BeZnTe$_2$ in Pmc2$_1$ by HSE06 → electron effective mass 0.31 m_e